Calculated properties

* HfTiV2Pd12 in I4/mmm: MACE-MPA-0 (machine-learned potential) lowest optical phonon at the zone centre (negative if imaginary) 62.63 cm⁻¹
* cubic TaCo2 in Fd-3m, at the lattice parameters of PuCo2: MACE-MPA-0 (machine-learned potential) lowest optical phonon at the zone centre (negative if imaginary) 25.10 cm⁻¹
* Rb2SCl4Br2 in I4/mmm: PBEsol lowest optical phonon at the zone centre (negative if imaginary) 32.20 cm⁻¹, mean electronic relative permittivity 4.173, long-wavelength refractive index (mean over directions) 2.043, birefringence (extraordinary less ordinary index) 0.161
* cubic LiNbPtZn in F-43m: LDA lowest optical phonon at the zone centre (negative if imaginary) 179.9 cm⁻¹
* Fe2MnB2 in P4/mbm: LDA lowest optical phonon at the zone centre (negative if imaginary) 97.95 cm⁻¹
* triclinic Ga4Al3As7 in P1: PBEsol lowest optical phonon at the zone centre (negative if imaginary) 75.34 cm⁻¹
* cubic Nb6GaBi in Pm-3: PET-MAD-S 1.6 (machine-learned potential) lowest optical phonon at the zone centre (negative if imaginary) 92.39 cm⁻¹
* rhombohedral Pb4CdSe3Te2 in R-3m: PET-OMat-S (machine-learned potential) lowest optical phonon at the zone centre (negative if imaginary) 19.87 cm⁻¹
* trigonal Ni3Co4Pt3 in P3m1: MACE-MPA-0 (machine-learned potential) lowest optical phonon at the zone centre (negative if imaginary) 35.01 cm⁻¹
* tetragonal LiIn3P2Te2 in P-4m2: SevenNet-l3i5 (machine-learned potential) lowest optical phonon at the zone centre (negative if imaginary) 40.90 cm⁻¹
* hexagonal HfNb6P4 in P-6m2: PBEsol lowest optical phonon at the zone centre (negative if imaginary) 50.13 cm⁻¹
* monoclinic C10H10I4N2Pt in C2/m: r2SCAN+D3(BJ) lowest optical phonon at the zone centre (negative if imaginary) 31.20 cm⁻¹